Calculated properties

Within PBEsol+D3(BJ), a HgZn2Te3(010) slab [Cc] (19.8 Å thick film) is found to have a valence band maximum below the vacuum level of 5.12 eV. Within HSE06, a neutral tin-on-antimony antisite defect (Sn_Sb) in a sheet of SnBiSbTe4 (periodic cell with 28 atoms) (remark: doubtful) is found to have a valence band maximum below the vacuum level of 5.14 eV. Within HSE06, the (100) surface of Sr2CoTcO6 [I4/m] (10.9 Å film) (remark: not the ground state) is found to have a valence band maximum below the vacuum level of 5.64 eV. Within HSE06, a MgCuAs(11-20) slab [P3m1] (8.2 Å thick film) is found to have a valence band maximum below the vacuum level of 4.67 eV. The (110) surface of ThRhSb [F-43m] (7.0 Å film) was studied in HSEsol, where its valence band maximum below the vacuum level equals 3.60 eV. Within LDA, the (11-20) surface of Cd2Zn3STe4 [R3m] (4.3 Å film) is found to have a valence band maximum below the vacuum level of 5.75 eV. Within HISS+SOC, a barium fluosilicate(110) slab [Fm-3m] (12.1 Å thick film) is found to have a valence band maximum below the vacuum level of 10.00 eV. a BaPbHgO2Br2(010) slab [Cm] (8.2 Å thick film) was studied in r2SCAN+rVV10, where its valence band maximum below the vacuum level equals 5.43 eV.